Simulation summary

ωB97M-V/SMD//B3LYP-D4 gives acid attack by aqueous H$_3$O⁺ on the silicon nitride model cluster Si(NH$_2$)$_2$F-NHSiH$_3$ with hydrolysis of its Si–N bond (microsolvated by 4 extra waters, 1 mol/L etchant, associative route) (remark: this method missed its lab check) an electronic energy of the fourth transition structure (breaking of the Si–N bond) measured from the reactants at infinite separation of -81.2 kJ mol⁻¹ and an electronic energy of the exit-channel complex relative to the separated-reactant asymptote of -182.4 kJ mol⁻¹.

ωB97M-V/SMD//B3LYP-D4 predicts that hydrolytic cleavage of the silicon–carbon bond in Si(OH)$_3$-CH$_2$SiH$_3$ (a molecular model for SiC or SiCO) by H$_3$O⁺ in aqueous acid (3 additional explicit water molecules, 1 M etchant, dissociative pathway) (remark: this method missed its lab check; no saddle was found, so a constrained structure stands in for it; probably too high, as the hydronium must stay beside the bond) has an electronic energy of the fourth transition state relative to the separated reactants (Si-O forms) of 71.1 kJ/mol.

ωB97M-V/SMD//B3LYP-D4 predicts that Ge–O bond cleavage in GeF$_3$-OSiH$_3$ (a cluster model of SiGe oxide) by aqueous HF$_2$⁻ (microsolvated by 3 extra waters, 1 mol/L etchant, associative route) (remark: this method missed its lab check) has an electronic energy of the fourth transition structure (breaking of the Ge–O bond) measured from the reactants at infinite separation of -114.7 kJ mol⁻¹ and an electronic energy of the exit-channel complex relative to the separated-reactant asymptote of -169.9 kJ mol⁻¹.

ωB97M-V/SMD//B3LYP-D4 gives the oxidative reaction of the HO$_2$⁻ ion with the Ge–Ge linkage of GeF$_3$–GeH$_3$ (a molecular model of germanium) in aqueous medium (with 3 extra water molecules treated explicitly, 1 mol L⁻¹ etchant, oxidation via a multistep mechanism) (remark: this method missed its lab check) an electronic energy of the fourth transition state relative to the separated reactants (2 H transfers) of -44.4 kJ/mol, an electronic energy of INT4 (adduct) relative to the separated reactants of -50.8 kJ mol⁻¹, an electronic energy of the fifth intermediate (adduct) relative to the separated reactants of -55.2 kJ mol⁻¹, an electronic energy of the sixth transition state relative to the separated reactants (Ge-O forms, Ge-Ge breaks and Ge-O breaks) of -38.5 kJ/mol, an electronic energy of the sixth intermediate relative to the separated reactants (with the bond broken and nothing in its place) of -133.6 kJ/mol and an electronic energy of the exit-channel complex relative to the separated-reactant asymptote of -502.3 kJ mol⁻¹.

ωB97M-V/SMD//B3LYP-D4 gives the HF$_2$⁻-induced splitting of the Hf–O bond in a water-solvated hafnium silicate cluster (Hf(OH)$_3$-OSi(OH)$_3$) (with 3 extra explicit water molecules and 1 M etchant, route where the new group first attaches to the metal) (remark: this method missed its lab check; no saddle was found, so a constrained structure stands in for it; includes the metal's uptake of water; the metal may hold too few waters; forms with a further bridge, which can be much lower, were left out) an electronic energy of the fourth transition structure (breaking of the Hf–O bond) measured from the reactants at infinite separation of -151.4 kJ mol⁻¹.

ωB97M-V/SMD//B3LYP-D4 gives aqueous Ge-Sn scission with F⁻ as the etching species (GeF$_3$-SnH$_3$ cluster for GeSn) (microsolvated by 3 extra waters, 1 mol/L etchant, associative route) (remark: this method missed its lab check) an electronic energy of the fourth transition state relative to the separated reactants (Ge-O forms) of 52.7 kJ/mol, an electronic energy of the fourth intermediate relative to the separated reactants (with the bond broken and a new group on the center) of -0.6 kJ/mol, an electronic energy of the fifth transition state relative to the separated reactants (2 H transfers) of 35.0 kJ/mol and an electronic energy of the exit-channel complex relative to the separated-reactant asymptote of -74.7 kJ mol⁻¹.

ωB97M-V/SMD//B3LYP-D4 gives aqueous Si-O scission with F⁻ as the etching species (SiF$_3$-OSi(OSiH$_3$)$_3$ cluster for SiO$_2$) (microsolvated by 3 extra waters, 1 mol/L etchant, associative route) (remark: this method missed its lab check) an electronic energy of the fourth transition structure (breaking of the Si–O bond) measured from the reactants at infinite separation of -94.1 kJ mol⁻¹ and an electronic energy of the exit-channel complex relative to the separated-reactant asymptote of -114.5 kJ mol⁻¹.

ωB97M-V/SMD//B3LYP-D4 predicts that Si-N bond scission by aqueous H$_3$PO$_4$ in Si(NH$_2$)F$_2$-NHSiH$_3$ (a model cluster for Si3N4) (microsolvated by 3 extra waters, 1 mol/L etchant, associative route) (remark: this method missed its lab check) has an electronic energy of the fourth transition state relative to the separated reactants (2 H transfers) of -137.9 kJ/mol, an electronic energy of INT4 (adduct) relative to the separated reactants of -159.8 kJ mol⁻¹, an electronic energy of TS5 (Si–N bond cleavage) relative to the separated reactants of -103.8 kJ mol⁻¹ and an electronic energy of the exit-channel complex relative to the separated-reactant asymptote of -145.9 kJ mol⁻¹.

ωB97M-V/SMD//B3LYP-D4 gives Ge–Si bond oxidation by aqueous H$_2$O$_2$/HF in the Ge(SiH$_3$)(OH)$_2$-SiH$_3$ cluster model of SiGe (3 extra waters included explicitly, relative to the preassociated etchant at 1 M, multistep oxidation path) (remark: this method missed its lab check; no saddle was found, so a constrained structure stands in for it) an electronic energy of the fourth transition state relative to the separated reactants (Si-O forms) of -44.5 kJ/mol.

ωB97M-V/SMD//B3LYP-D4 gives Si–Si bond scission by OH⁻ in water for the silicon model cluster SiF$_3$–SiH$_3$ (microsolvated by 3 extra waters, 1 mol/L etchant, associative route) (remark: this method missed its lab check) an electronic energy of the fourth transition state relative to the separated reactants (2 H transfers) of -67.4 kJ/mol and an electronic energy of the exit-channel complex relative to the separated-reactant asymptote of -254.4 kJ mol⁻¹.

ωB97M-V/SMD//B3LYP-D4 gives the oxidation by H$_2$O$_2$(aq) combined with F⁻ of the germanium-silicon bond in the GeH$_2$(SiH$_3$)-SiH$_3$ cluster used to model SiGe (3 extra waters included explicitly, relative to the preassociated etchant at 1 M, multistep oxidation path) (remark: this method missed its lab check) an electronic energy of the fourth transition state relative to the separated reactants (Ge-O forms, O-O breaks and H transfer) of 58.1 kJ/mol and an electronic energy of the exit-channel complex relative to the separated-reactant asymptote of -444.8 kJ mol⁻¹.